| compound | symmetry | functional | result |
|---|---|---|---|
| orthorhombic ZnIr₂Zr₃ | Pmma, No. 51 | r2SCAN | ρ_calc 11.09 g/cm³; energy relative to competing phases 66 meV per atom; cohesive energy 6.19 eV atom⁻¹; density of states at the Fermi level 0.39 per eV per atom |
| AlV3O9 | C2/c | r2SCAN+rVV10 | ρ_calc 2.90 g/cm³; energy relative to competing phases 25 meV per atom; cohesive energy 6.06 eV atom⁻¹ |
| trigonal Li₂BaMgP₂O₈ | P3̄, No. 147 | r2SCAN | ρ_calc 3.91 g/cm³; energy relative to competing phases 0 meV per atom; cohesive energy 5.44 eV atom⁻¹ |
| tetragonal NbRuSr₂O₆ | I4/m, No. 87 | r2SCAN | ρ_calc 6.15 g/cm³; energy relative to competing phases 7 meV per atom; cohesive energy 6.01 eV atom⁻¹; density of states at the Fermi level 0.33 per eV per atom |
| trigonal Ga₈Mg₃Li | P3m1, No. 156 | r2SCAN | ρ_calc 4.84 g/cm³; energy relative to competing phases 109 meV per atom; cohesive energy 2.53 eV atom⁻¹; density of states at the Fermi level 0.36 per eV per atom |
| triclinic V₆CuO₁₅ | P1, No. 1 | r2SCAN | ρ_calc 3.86 g/cm³; energy relative to competing phases 7 meV per atom; cohesive energy 5.76 eV atom⁻¹; density of states at the Fermi level 0.09 per eV per atom |
| orthorhombic Pt₂Ca₂Si | Fdd2, No. 43 | r2SCAN | ρ_calc 7.91 g/cm³; energy relative to competing phases -19 meV per atom; cohesive energy 5.13 eV atom⁻¹; density of states at the Fermi level 0.35 per eV per atom |
| orthorhombic CuTl₂KO₂ | Pnnm, No. 58 | r2SCAN+rVV10 | ρ_calc 6.87 g/cm³; energy relative to competing phases 39 meV per atom; cohesive energy 3.43 eV atom⁻¹ |